1. Mg6TiO8 [#225], -1.5% uniaxial strain along [001]: r2SCAN theoretical Eg^dir 4.169 eV
2. Al2TeSe4 [#87]: mBJ theoretical band-gap energy 1.87 eV
3. PbCd5Se6 [#146]: r2SCAN average electron effective mass 0.20 m_0
4. CsNaIn2O2 [#8]: r2SCAN+D3(BJ) hole effective mass (harmonic mean over directions) 2.380 m_0
5. CuAu-ordered copper aluminum selenide [#115]: r2SCAN+D3(BJ)-ATM enthalpy of formation -0.64 eV per atom
6. AuSnSb [#156]: HSE06 theoretical band-gap energy 0.00 eV
7. stannite Cu2HgGeS4 [#121]: PET-OMat-S (machine-learned potential) lowest optical phonon frequency at Γ (imaginary shown as negative) 45.84 cm⁻¹
8. tungsten mononitride [#62]: MS-PBEl density of electronic states g(E) within roughly 0.2 eV on either side of the Fermi level 0.405 states/eV per atom
9. NbCu [P4/mmm]: WC density of electronic states g(E) within roughly 0.2 eV on either side of the Fermi level 0.839 states/eV per atom, average electron speed at the Fermi level 5.402 10⁵ m/s
10. Zr4RhGa [I422]: PBEsol resistivity–mean free path product in the basal plane 22.39 10⁻¹⁶ Ω m², product of resistivity and electron mean free path along the c direction 10.07 10⁻¹⁶ Ω m², isotropic Poisson ratio (VRH) 0.373, aggregate compressional wave velocity VP 4.808 km/s, aggregate shear-wave velocity VS 2.165 km/s, θD from elastic constants 271.0 K
11. Cs2PbCl5Br [I4mm]: r2SCAN (remark: without LO-TO splitting) highest optical phonon frequency at Γ 264 cm⁻¹
12. K2AgYI6 [R3]: r2SCAN enthalpy of formation -1.52 eV per atom
13. TaVIr6Al4 [#139], +2.4% uniaxial strain along [001], other dimensions held: vdW-DF-cx density of electronic states g(E) within roughly 0.4 eV on either side of the Fermi level 0.390 states/eV per atom
14. NaCdTeI [#160]: HSE06 theoretical band-gap energy 1.98 eV
15. Bi2STeF2 [#156]: optPBE-vdW (remark: without LO-TO splitting) highest optical phonon frequency at Γ 253 cm⁻¹
16. Ga4Bi2AsSb [#156]: MACE-MPA-0 (machine-learned potential) lowest optical phonon frequency at Γ (imaginary shown as negative) 28.61 cm⁻¹